DFT results

monoclinic C₈H₇KO₂S in P2₁/c, #14 was studied in r2SCAN+rVV10, where its density of states effective mass of holes equals 7.6 m0, its valence band effective density of states Nv at 300 K equals 5.3e+20 cm^-3 and its energy separation ΔE to the next valence band equals 0.00 eV.
Within r2SCAN+rVV10, monoclinic VPS₄ in C2/m, #12 is found to have a density of states effective mass of holes of 0.60 m0, a valence band effective density of states Nv at 300 K of 1.2e+19 cm^-3 and a separation of the two highest valence bands in the VBM spin channel of 0.36 eV.
Within r2SCAN+rVV10, monoclinic potassium sodium lead sulfide KNaPbS₂ in C2/m, #12 is found to have a density of states effective mass of holes of 4.1 m0, a valence band effective density of states Nv at 300 K of 2.1e+20 cm^-3 and an energy separation ΔE to the next valence band of 0.12 eV.
monoclinic strontium calcium bromide SrCa₂Br₆ in C2/m, #12 was studied in r2SCAN+rVV10, where its density of states effective mass of holes equals 1.4 m0, its valence band effective density of states Nv at 300 K equals 4.1e+19 cm^-3 and its energy separation ΔE to the next valence band equals 0.34 eV.
Within r2SCAN+rVV10, monoclinic PbN₂Br₂ in C2/m, #12 is found to have a density of states effective mass of holes of 8.7 m0, a valence band effective density of states Nv at 300 K of 6.4e+20 cm^-3 and an energy separation ΔE to the next valence band of 0.87 eV.
monoclinic silver copper bromide AgCuBr₂ in Cm, #8 was studied in r2SCAN+rVV10, where its density of states effective mass of holes equals 3.1 m0, its valence band effective density of states Nv at 300 K equals 1.3e+20 cm^-3 and its energy separation ΔE to the next valence band equals 0.44 eV.
Within r2SCAN+rVV10, triclinic LiI·2H₂O in P1̄, #2 is found to have a density of states effective mass of holes of 9.8 m0, a valence band effective density of states Nv at 300 K of 7.7e+20 cm^-3 and an energy separation ΔE to the next valence band of 0.03 eV.
Within r2SCAN+rVV10, orthorhombic GdDyS₂Br₂ in Pmm2, #25 is found to have a density of states effective mass of holes of 1.5 m0, a valence band effective density of states Nv at 300 K of 4.7e+19 cm^-3 and a separation of the two highest valence bands in the VBM spin channel of 0.08 eV.
Within r2SCAN+rVV10, triclinic IO₃ in P1̄, #2 is found to have a density of states effective mass of holes of 8.7 m0, a valence band effective density of states Nv at 300 K of 6.4e+20 cm^-3 and an energy separation ΔE to the next valence band of 0.01 eV.
monoclinic SnN₂S₂ in C2/m, #12 was studied in r2SCAN+rVV10, where its density of states effective mass of holes equals 5.7 m0, its valence band effective density of states Nv at 300 K equals 3.4e+20 cm^-3 and its energy separation ΔE to the next valence band equals 0.05 eV.
Within r2SCAN+rVV10, triclinic silver arsenide AgAs₁₅ in P1̄, #2 is found to have a density of states effective mass of holes of 0.79 m0, a valence band effective density of states Nv at 300 K of 1.8e+19 cm^-3 and an energy separation ΔE to the next valence band of 0.24 eV.
triclinic VS₂Br₂ in P1̄, #2 was studied in r2SCAN+rVV10, where its density of states effective mass of holes equals 5.8 m0, its valence band effective density of states Nv at 300 K equals 3.5e+20 cm^-3 and its separation of the two highest valence bands in the VBM spin channel equals 0.22 eV.
Within r2SCAN+rVV10, monoclinic magnesium indium fluoride Mg₃In₂F₈ in C2/m, #12 is found to have a density of states effective mass of holes of 2.3 m0, a valence band effective density of states Nv at 300 K of 9e+19 cm^-3 and an energy separation ΔE to the next valence band of 1.26 eV.
triclinic barium silver manganese bromide BaAg₂MnBr₈ in P1̄, #2 was studied in r2SCAN+U+rVV10, where its density of states effective mass of holes equals 8.4 m0, its valence band effective density of states Nv at 300 K equals 6.1e+20 cm^-3 and its separation of the two highest valence bands in the VBM spin channel equals 0.06 eV.
AgSe2Cl in P21/c was studied in r2SCAN+rVV10, where its density of states effective mass of holes equals 4.5 m0, its valence band effective density of states Nv at 300 K equals 2.4e+20 cm^-3 and its energy separation ΔE to the next valence band equals 0.00 eV.
Within r2SCAN+rVV10, monoclinic NaGeAsSe₃ in P2₁/m, #11 is found to have a density of states effective mass of holes of 1.5 m0, a valence band effective density of states Nv at 300 K of 4.6e+19 cm^-3 and an energy separation ΔE to the next valence band of 0.34 eV.
Within r2SCAN+rVV10, monoclinic CrAsS₄ in C2/m, #12 is found to have a density of states effective mass of holes of 2.0 m0, a valence band effective density of states Nv at 300 K of 7.3e+19 cm^-3 and a separation of the two highest valence bands in the VBM spin channel of 0.01 eV.
triclinic BaH₂S₈ in P1̄, #2 was studied in r2SCAN+rVV10, where its density of states effective mass of holes equals 2.4 m0, its valence band effective density of states Nv at 300 K equals 9.6e+19 cm^-3 and its energy separation ΔE to the next valence band equals 0.14 eV.
Within r2SCAN+rVV10, monoclinic Bi₂ScS₄Br in C2/m, #12 is found to have a density of states effective mass of holes of 1.1 m0, a valence band effective density of states Nv at 300 K of 2.9e+19 cm^-3 and an energy separation ΔE to the next valence band of 0.04 eV.
Within r2SCAN+rVV10, monoclinic iron vanadium selenide FeVSe₂ in P2₁/c, #14 is found to have a density of states effective mass of holes of 2.1 m0, a valence band effective density of states Nv at 300 K of 7.5e+19 cm^-3 and a separation of the two highest valence bands in the VBM spin channel of 0.25 eV.
Within r2SCAN+rVV10, monoclinic PbIn₂I₂Cl₂ in C2/m, #12 is found to have a density of states effective mass of holes of 2.2 m0, a valence band effective density of states Nv at 300 K of 8.3e+19 cm^-3 and an energy separation ΔE to the next valence band of 0.85 eV.
Within r2SCAN+rVV10, orthorhombic niobium iridium sulfide NbIrS₄ in Pmn2₁, #31 is found to have a density of states effective mass of holes of 3.6 m0, a valence band effective density of states Nv at 300 K of 1.7e+20 cm^-3 and an energy separation ΔE to the next valence band of 0.00 eV.
triclinic C₂₆H₂₄Cd₂N₆O₁₄ in P1̄, #2 was studied in r2SCAN+rVV10, where its density of states effective mass of holes equals 13 m0, its valence band effective density of states Nv at 300 K equals 1.2e+21 cm^-3 and its energy separation ΔE to the next valence band equals 0.00 eV.
Within r2SCAN+rVV10, orthorhombic TaO₂Br in Cmcm, #63 is found to have a density of states effective mass of holes of 3.9 m0, a valence band effective density of states Nv at 300 K of 1.9e+20 cm^-3 and an energy separation ΔE to the next valence band of 0.05 eV.
monoclinic mercury tungsten oxide Hg₂WO₄ in C2/c, #15 was studied in r²SCAN, where its density of states effective mass of holes equals 1.2 m0, its valence band effective density of states Nv at 300 K equals 3.2e+19 cm^-3 and its energy separation ΔE to the next valence band equals 0.66 eV.
Within r2SCAN+rVV10, Au2(Se6)(AsF6)2 in P-1 is found to have a density of states effective mass of holes of 7.8 m0, a valence band effective density of states Nv at 300 K of 5.5e+20 cm^-3 and an energy separation ΔE to the next valence band of 0.57 eV.
post-perovskite CaIrO₃ was studied in HSE06, where its density of states effective mass of holes equals 5.1 m0 and its valence band effective density of states Nv at 300 K equals 2.9e+20 cm^-3.
Within r2SCAN+rVV10, orthorhombic TlSO₂Br in Pmmn, #59 is found to have a density of states effective mass of holes of 2.8 m0, a valence band effective density of states Nv at 300 K of 1.2e+20 cm^-3 and an energy separation ΔE to the next valence band of 0.00 eV.
Within r2SCAN+rVV10, triclinic sodium bromide NaBr₇ in P1̄, #2 is found to have a density of states effective mass of holes of 2.0 m0, a valence band effective density of states Nv at 300 K of 7.2e+19 cm^-3 and an energy separation ΔE to the next valence band of 0.06 eV.
Within r2SCAN+rVV10, monoclinic RbMo₂O₂F₉ in P2/c, #13 is found to have a density of states effective mass of holes of 22 m0, a valence band effective density of states Nv at 300 K of 2.5e+21 cm^-3 and an energy separation ΔE to the next valence band of 0.00 eV.
Within r2SCAN+rVV10, Y2S2BrCl in Pmm2 is found to have a density of states effective mass of holes of 1.9 m0, a valence band effective density of states Nv at 300 K of 6.4e+19 cm^-3 and an energy separation ΔE to the next valence band of 0.02 eV.
Within r2SCAN+rVV10, NpCl3 in Cmcm is found to have a density of states effective mass of holes of 13 m0, a valence band effective density of states Nv at 300 K of 1.2e+21 cm^-3 and a separation of the two highest valence bands in the VBM spin channel of 0.01 eV.